Calculated properties

[r2SCAN] Pd2B in Pnnm: solar absorptance αs (flat surface) = 46 %, −Re(ε)/Im(ε) at a wavelength of 633 nm = 0.00, 633 nm reflectivity = 39 %, visible light transmission (VLT) at 10 nm film thickness = 32 %, 633 nm reflectivity contrast between light polarizations = 12 points, ratio of the two largest principal plasma energies (smaller/larger) = 0.85
[r2SCAN] Al6Si4Sb in R-3c: solar absorptance αs (flat surface) = 18 %, −Re(ε)/Im(ε) at a wavelength of 350 nm = 1.61, 350 nm reflectivity = 79 %, visible light transmission (VLT) at 10 nm film thickness = 8 %, 350 nm reflectivity contrast between light polarizations = 3 points, ratio of the two largest principal plasma energies (smaller/larger) = 0.99